When neutral gallium on the aluminum site (Ga$_{\mathrm{Al}}$) in Sr$_{5}$Ga$_{2}$Al$_{3}$Sn intermetallic [P$\bar{6}$m2, #187] (33-atom supercell, referenced to the pure elements) is calculated with DFT (PBEsol), the formation energy is -0.22 eV.